{"compound": "Ca₅GaGe₂", "space_group": "I4/mcm", "method": "vdW-DF-cx", "remark": "doubtful: the average over energy may be far from the value at the Fermi level itself, and can even change the other way", "density of states within about 0.4 eV of the Fermi level [states/eV per atom]": 0.628}
{"compound": "MoN₄Ta₂W", "space_group": "P2/m", "system": "neutral missing molybdenum atom (VMo), 32-atom cell, chemical potentials of the pure elements", "method": "PET-OMat-S (machine-learned potential)", "formation energy [eV]": 0.72}
{"compound": "Zr2Nb2Pd", "space_group": "I4/mmm", "system": "neutral Zr-on-Pd antisite, 25-atom cell, from the pure elements", "method": "DFT (PBEsol)", "formation energy [eV]": 2.25}
{"compound": "ordered Sn₀.₃₁₂₅Ge₀.₂₅Si₀.₄₃₇₅", "space_group": "Pm", "system": "neutral missing germanium atom (VGe) (site 3 of 4), 32-atom host supercell", "method": "r2SCAN meta-GGA", "theoretical gap between filled and empty levels [eV]": 0.000}